DFT results

Compound  Space group  Method  Remark  Energy of formation [eV/atom]
PtCo4Si5  P4/m, tetragonal  DFT-r2SCAN  doubtful: it includes the strain energy of another functional's geometry  -0.26
InMg7  P-6m2, hexagonal  DFT (LDA)  -  -0.05
SnCuNi2  P4/mmm, tetragonal  TPSS  doubtful: it includes the strain energy of another functional's geometry  -0.15
InBi4Se7  P-3m1  optB86b-vdW  doubtful: it includes the strain energy of another functional's geometry  -0.39
IrCuAl  Imma  PET-OMAD-S (machine-learned potential)  -  -0.20
Mg5SrTe6  C2/m, monoclinic  AM05  doubtful: it includes the strain energy of another functional's geometry  -0.96
Sc2TiO  P63/mmc  DFT (LDA)  -  -1.74
ordered PbSe0.75Te0.25  P4mm, tetragonal  DFT-r2SCAN  doubtful: it includes the strain energy of another functional's geometry  -0.61